DFT results

optB86b-vdW run on FeC2N2SeS (#8) (remark: not the ground state) finished: net spin moment = 0.57 μB per atom
PET-MAD-S 1.6+D3(BJ) (machine-learned potential) run on BaYAgSSe2 (Cmcm) finished: enthalpy of formation = -1.91 eV atom⁻¹
DFT (PBEsol) run on TiInNaF6 (#149) finished: lowest zone-centre optic mode frequency (negative when imaginary) = 48.07 cm-1, mean electronic dielectric constant ε_∞ = 2.737, long-wavelength refractive index n_∞ averaged over polarisation directions = 1.654
DD-r²SCANH run on KHI2 (#166) finished: calculated direct band gap = 6.423 eV
mBEEF run on SnSiO4 (#88) finished: calculated direct band gap = 2.891 eV
DFT (PBEsol) run on PtK2Se2 (#36) finished: static k value = 9.8
r2SCAN meta-GGA run on CuAgSr2 (#160) finished: phonon-limited basal-plane resistivity at 300 K = 11.06 uOhm cm, phonon-limited resistivity along the c axis at 300 K = 12.97 uOhm cm, λ_ep = 0.177, electron mean free path λ (300 K) = 17.59 nm
DFT (PBEsol) run on Al3NbTi2 (#187) finished: volume = 16.5 Å3/atom